Q: What does transition-state theory on r2SCAN+rVV10 give for the reaction H(g) + CH3* → CH2* + H2(g) (abstraction by a radical) at a surface C atom on otherwise hydrogen-terminated diamond(110) (neighbouring C site occupied by H, cell area 1.07 nm²) (remark: this method missed its lab check on barriers)?
A: The log10 of the reaction rate per free site in s⁻¹ from the gas at 1 Torr and 700 °C is 5.2, the log10 of the reaction rate per free site in s⁻¹ from the gas at 1 Torr and 900 °C is 5.1 and the log10 of the reaction rate per free site in s⁻¹ from the gas at 1 Torr and 1100 °C is 5.1.